CaCd2Ge2 (I4/mmm) by DFT-r2SCAN -> magnetic moment 0.00 μB per atom
K2AuNbO4 (Amm2) by r2SCAN+rVV10 -> density 5.69 g/cm³, energy above competing phases 23 meV/atom, cohesive energy 5.10 eV/atom